Simulation summary

r²SCAN+rVV10 predicts that Ge2Bi2S2Te3 (R3m) (+0.8% biaxial strain in the (0001) plane) has a strain perpendicular to the (0001) plane of -0.833 %. DFT (r2SCAN) predicts that the W-Co-Ni compound W2Co2Ni3 (No. 65) (ferromagnetic alignment) has a magnetic moment per atom of 0.78 μ_B/atom. TM predicts that In7P3As3Sb (No. 44) (remark: doubtful: it includes the strain energy of another functional's geometry) has an enthalpy of formation of -0.13 eV atom⁻¹. DFT (r2SCAN) gives the aluminum niobium vanadium oxide Al2NbVO8 (No. 51) (biaxial ε∥ = +1.2%, (001) plane) a calculated minimum vertical band gap of 3.294 eV. DFT (r2SCAN) predicts that the Ni-Ta-Nb-W compound NiTaNb2W4 (No. 12) has a cell length a of 5.512 angstrom, a cell length b of 9.022 angstrom, a length of lattice vector c of 5.497 angstrom, a D_calc of 14.99 g/cc, an average nearest-neighbor distance ⟨dNN⟩ of 2.747 angstrom and a ∠(a, c) of the conventional cell of 109.8 °. DFT (PBEsol) gives the Pu-Ni compound Pu2Ni (No. 189) (remark: not the ground state; doubtful: the result may have an error that comes from the set-up or the analysis) a d_avg (Ni site to first-shell neighbours) of 2.781 angstrom. DFT (r2SCAN) gives SrLa2PbO6 (R-3) an enthalpy of formation of -2.79 eV atom⁻¹. PET-OMat-S (machine-learned potential) predicts that the Sm-Ag-Zn compound SmAg2Zn (No. 15) has a cell volume per atom of 21.1 A^3/atom. DFT (PBEsol) predicts that the Ag-In-Bi compound AgIn8Bi2 (No. 12) has an electronic density of states near the Fermi level (within about 0.4 eV) of 0.446 states/eV per atom. HISS predicts that the sodium gallium hafnium telluride NaGaHfTe4 (No. 8) has a calculated band-gap energy of 0.42 eV. DFT (r2SCAN) predicts that the potassium mercury fluoride KHg2F5 (No. 71) has a ΘD (elastic) of 214.2 K. mBJ predicts that SiC2N4 (No. 224) (biaxial ε∥ = +3%, (001) plane) (remark: doubtful) has a conduction-band effective mass of 0.92 mₑ. DFT (PBEsol) predicts that the sodium lanthanum tantalum oxide NaLaTa2O6 (No. 225) has an electronic density of states near the Fermi level (within about 0.2 eV) of 0.284 states/eV per atom, a G_Hill of 73.38 GPa, a Hill-averaged Young's modulus of 197.2 GPa, a single-crystal elastic constant C11 of 423.5 GPa, a single-crystal elastic constant C12 of 104.5 GPa and a single-crystal elastic constant C44 of 41.01 GPa. hybrid DFT (HSE06) gives Ca3MgC6 (Pm) a calculated band-gap energy of 1.85 eV. DD-RSH-CAM gives Cs2AuAs (Cmcm) a calculated minimum vertical band gap of 1.834 eV. hybrid DFT (HSE06) predicts that the Ta-Co-Al-Bi compound Ta2Co2AlBi (No. 122) has a D_calc of 11.87 g/cc, an average nearest-neighbor distance ⟨dNN⟩ of 2.465 angstrom, a cell length a of 5.853 angstrom, a length of lattice vector c of 11.69 angstrom and a mean Bi-site bond distance (CN = 4) of 2.577 angstrom.